First-principles data

## In5N2PAs2 (Cm)
SG4 results
volume: 21.6 Å³/atom

## TiTaV2Ge2 (P4mm)
DFT-LDA results
density of states within about 0.2 eV of the Fermi level: 0.443 states/eV per atom

## CsRbAuSb (P21/m)
r²SCAN results
volume: 40.3 Å³/atom

## Ge6SSeTe4 (P3m1), -3% biaxial strain in the (0001) plane, other dimensions held
LC-ωPBE results
remark: doubtful: the k-points may have missed a band edge, or a crossing of bands
calculated smallest direct gap: 3.918 eV

## Zr2Ti2GeSi (P4mm), -1% biaxial strain in the (001) plane
LDA (VWN) results
calculated band gap: 0.00 eV

## tetragonal AgInS2, +2% axial strain along [100] at fixed cross-section
HSE results
lowest optical phonon at the zone centre (negative if imaginary): 40.11 cm⁻¹

## Rb2TeBr3Cl3 (Cm)
r²SCAN results
lattice constant a: 10.58 Å
lattice constant b: 10.63 Å
lattice constant c: 7.512 Å
density: 3.565 g/cm³
mean distance to the nearest neighbour: 2.817 Å
β of the conventional cell: 134.7 °

## InTe (Fm-3m), -1% uniaxial strain along [111]
HSE results
lowest optical phonon at the zone centre (negative if imaginary): 79.14 cm⁻¹